| crystal | system | functional | remark | initial-state O 1s core-level shift (CLS) from the mean O binding energy in the defect-free film [eV] | defect-induced initial-state shift in the O 1s binding energy of the same atom [eV] |
|---|---|---|---|---|---|
| low-density non-crystalline InGaZnO₄ (mass density 5.24 g/cm³) | O atom (bonded to 2 In and 1 Ga; 3.08 Å from the defect) at an O vacancy holding two H (charge 0; as two H on metals; the missing O was bonded to 2 In and 1 Ga; nearest metals Ga at 1.8 Å, In at 2.3 Å, In at 2.4 Å, Ga at 3.2 Å and Ga at 3.4 Å) | r²SCAN | not checked against measurements; a learned potential made the glass; with the core hole its sign may differ | -0.15 | 0.26 |